Simulation summary

Within GGA-PBEsol, antifluorite AsRh2 (crystal structure from r2SCAN) is found to have a mean Fermi velocity v_F of 8.06 ×10⁵ m/s.
Within transition-state theory on r2SCAN+rVV10 (no better than guessing on published processes), the initial uptake of tetrakis(dimethylamido)hafnium after the inhibitor bis(dimethylamino)dimethylsilane (100 Pa; a layer with a one-molecule gap in each cell wherever it stays) on clean platinum (111) versus OH-terminated amorphous HfO2 (6.7 OH/nm²) (precursor partial pressure 10 Pa) (remark: this method missed its lab check on sticking probabilities; first steps on ideal surfaces, not a film's selectivity; one patch of a glass that a learned potential made; this approach missed its lab check on selectivity; uptake on HfO2 may be too high; uptake on Pt(111) may be too high) is found to have a log10(R_Pt(111)/R_HfO2) for uptake at 150 °C of 0.0, a log10(R_Pt(111)/R_HfO2) for uptake at 250 °C of 0.0 and a log10(R_Pt(111)/R_HfO2) for uptake at 350 °C of 0.0.
Sc/V co-doped tetragonal ZrO2 (P42/nmc) with 3.12% Sc and 3.12% V on the cation sites (cell and ions relaxed to zero stress, single Zr30ScVO64 SQS cell) was studied in r2SCAN+rVV10, where its density ρ equals 5.975 g cm⁻³ and its effective frequency of the polar lattice vibrations equals 227 cm^-1.
An In atom (neighbours O at 2.07, 2.08, 2.09, 2.10 and 2.29 Å; nearest metal Ga at 3.05 Å; 6.28 Å from the defect) at an O vacancy holding one H (charge 0; as H on metal; the missing O was bonded to 1 In, 1 Ga and 2 Zn; nearest metals Zn at 1.7 Å, Zn at 1.9 Å, Ga at 2.2 Å, In at 2.4 Å and Ga at 3.5 Å) in amorphous oxide with a metal composition of In:Ga:Zn = 1:4:1 was studied in LAK on r2SCAN geometries (remark: a learned potential made the glass; this form is never the stable one in HSE06), where its l = 0 component of the spin population in the atom's PAW augmentation sphere equals 0.003 electrons, its p-electron spin moment of the atom within its PAW sphere equals 0.003 electrons and its atomic d spin population ρ_d within the PAW radius equals 0.001 electrons.
An interstitial Na atom (Na_i) in cubic scandia (chemical potentials referenced to the elemental phases) was studied in r2SCAN with HSE06 band edges (remark: a lower state may be missing; not checked against measurements), where its formation energy for E_F in the middle of the band gap equals 0.97 eV and its thermodynamically stable charge state at E_F = E_VBM + E_g/2 equals 1 e.
Within r²SCAN, a freestanding 1.18-nm-thick (111)-oriented thin film of cubic scandium trialuminide (Pm-3m) (slab of 5 atomic layers, ordered Cl adlayer (3.5 atoms/nm²) on the top surface, 300 K, transport along [1-21]) (remark: not checked against measurements) is found to have a Sharvin conductance per unit width with E_F shifted by -0.2 eV of 5.15 G₀/nm, a Sharvin conductance per unit width with E_F shifted by -0.1 eV of 3.98 G₀/nm, a Sharvin conductance per unit width with E_F shifted by +0.1 eV of 4.31 G₀/nm and a Sharvin conductance per unit width with E_F shifted by +0.2 eV of 4.63 G₀/nm.
Within r²SCAN, a F–vacancy defect pair (F_O–V_O) in rutile germania (charge state +1) (remark: such values missed their lab check) is found to have an O 1s initial-state CLS (binding-energy scale, perfect-crystal reference) of one atom at a distance of 5.0 Å from the defect centre of 0.56 eV and an O 1s initial-state CLS (binding-energy scale, perfect-crystal reference) of one atom at a distance of 5.2 Å from the defect centre of 0.63 eV.
Within ωB97M-V without VV10//ωB97X-D3(BJ), gaseous In(O)H (name: hydridooxoindium) is found to have a molecular dipole moment of 5.21 D.